Cl₃FPt₂Te₂ (space group P1)
functional: r2SCAN+rVV10
B0: 26 GPa

wurtz-stannite AgCd₂GaSe₄ (space group Pmn2₁)
functional: PBEsol
B0: 55 GPa

CaHfIr₂Nb (space group I4̄m2)
functional: PBEsol
B0: 147 GPa

NaAlSe2 (space group C2)
functional: MACE-MPA-0 (machine-learned potential)
B0: 12 GPa

AuCdGaTe₃ (space group Cm)
functional: MACE-MPA-0 (machine-learned potential)
B0: 40 GPa

Al₂Ti₅ (space group C2/m)
functional: HISS
B0: 130 GPa

Ca₄PoTe₃ (space group Pm3̄m)
functional: PET-MAD-S 1.6 (machine-learned potential)
B0: 40 GPa

AsBiGaIn (space group P3m1)
functional: PET-OMAD-S (machine-learned potential)
B0: 46 GPa

Cu₄NiTa (space group F4̄3m)
functional: EAM (force field)
B0: 136 GPa

CLaSi₂V₂ (space group P4/mmm)
functional: PBEsol
B0: 160 GPa

ordered In₀.₆Ga₀.₄Sb (space group Cm)
functional: PBEsol
B0: 46 GPa

Mo₃S₄SeTe (space group Cm)
functional: rVV10
B0: 51 GPa

BiCuPb (space group F4̄3m)
functional: HSE06
B0: 57 GPa

AlPd₂V (space group P4/mmm)
functional: PET-OMAD-S (machine-learned potential)
B0: 185 GPa

In₂SbTe (space group P4/mmm)
functional: HSE06
B0: 53 GPa

Br₆Cs₂FrK₃ (space group C2/m)
functional: PET-MAD-S 1.6 (machine-learned potential)
B0: 12 GPa

InAsO4 (space group Cmcm)
functional: PBEsol
B0: 77 GPa

TaCoCuAl (space group F-43m)
functional: PBEsol
B0: 204 GPa

IrMgTiZn (space group F4̄3m)
functional: PBEsol
B0: 147 GPa

AuPdSc₂ (space group P4/mmm)
functional: PBEsol
B0: 120 GPa

chalcopyrite copper aluminum ditelluride
functional: PBEsol
B0: 58 GPa

ScNbMoGa (space group P4mm)
functional: HISS
B0: 140 GPa

AgC₂Pd (space group P6₃/mmc)
functional: HSE06
B0: 161 GPa

CuMgZn (space group Pm)
functional: PBEsol
B0: 77 GPa
experimental value: CuMgZn (phase not stated): bulk modulus 58 GPa

GaAl2N3 (space group Imm2)
functional: PET-OMAD-S (machine-learned potential)
B0: 190 GPa

In2PSb (space group R3m)
functional: PET-MAD-S 1.6 (machine-learned potential)
B0: 52 GPa

Au (space group Fm-3m)
functional: LDA
B0: 196 GPa
experimental value: bulk modulus 173.2 GPa (298 K, isothermal)

BaSb₂SnZn (space group Cmc2₁)
functional: HSE06
B0: 35 GPa

Zr4InO2S (space group P-6m2)
functional: SevenNet-0 (machine-learned potential)
B0: 135 GPa

Cd₆MgSeTe₆ (space group R3m)
functional: PBEsol
B0: 41 GPa

Ba₂O₆PSb (space group Fm3̄m)
functional: GAM
B0: 130 GPa

ordered Mg₀.₈Zn₀.₂Te (space group R3m)
functional: PBEsol
B0: 38 GPa